According to r2SCAN+rVV10, a substrate-free alpha-Al2O3 film (R-3c corundum) with (0001) orientation and 7 layers of cations (orientation referred to a 4.8 × 4.8 × 13.0 Å cell, 2×2 in-plane repeat, clean slab, 2 Ca replacing Al and 1 O vacancy per 78 Å² lateral cell, dopants in the central slab layers) (remark: not checked against measurements; includes a lasting rearrangement of the host) has an average effective coordination number of Ca of 5.45, a mean Ca bond distance of 2.220 Å, an average Bader charge of Ca of 1.56 e, a d_min(Ca–Ca) of 4.01 Å, a minimum Ca–oxygen vacancy separation of 1.33 Å and an average bond vector change in regions remote from the dopants of 0.06 Å.